Computed values

| Formula | Symmetry | System | Method | Remark | Isotropic ¹⁴N hyperfine coupling a [MHz] | Axial ¹⁴N hyperfine coupling b (A∥ = a + 2b) [MHz] | Quadrupole coupling eQVzz/h of ¹⁴N [MHz] | Field-gradient asymmetry η | Net spin on the atom (in its Voronoi cell) [electrons] | Net s spin on the atom (in its PAW sphere) [electrons] |
|---|---|---|---|---|---|---|---|---|---|---|
| beta-silicon nitride | #176 | oxygen–phosphorus complex (O_{N}–P_{Si}), charge -1, spin 1/2, on the N site with 3 Si at a mean 1.73 Å, about C1 symmetry, nucleus: N with 2 Si at 1.73 to 1.74 Å and 1 P at 1.76 Å, 1.76 Å from the atom with the most spin | HSE06 | this charge is never the stable one | 0.82 | 2.48 | -2.87 | 0.52 | 0.054 | 0.001 |